Calculated properties

## AlCl3 adsorbed on the bare (111) surface of Si in a (2×2) adatom plus rest-atom reconstruction, molecular adsorption, coverage 0.65 nm⁻²
RPBE-D3//r2SCAN+rVV10 results
remark: the same calculation in r2SCAN+rVV10 missed its lab check; counts from the monomer, though the vapour can be largely dimers
adsorption energy (negative if bound): -1.76 eV

## HF on α-cristobalite SiO2(101) with 4.9 single silanols per nm², molecular adsorption, coverage 0.61 nm⁻²
ωB97M-V//r2SCAN+rVV10 results
remark: the same calculation in r2SCAN+rVV10 missed its lab check
adsorption energy (negative if bound): -0.63 eV

## Fe(acac)3 on hydroxylated α-Al2O3(0001) (15.3 bridging OH/nm²), molecular adsorption, coverage 0.73 nm⁻²
rev-vdW-DF2//r2SCAN+rVV10 results
remark: not checked against measurements
adsorption energy (negative if bound): -1.15 eV

## Ta(NMe2)5 adsorbed on fluorinated monoclinic HfO2(-111), with 18.3 F per nm², molecular adsorption, coverage 0.76 nm⁻²
HSE06-D3//r2SCAN+rVV10 results
remark: not checked against measurements; the surface is metastable, as it has a lower form; a bond of the surface opens
adsorption energy (negative if bound): -2.24 eV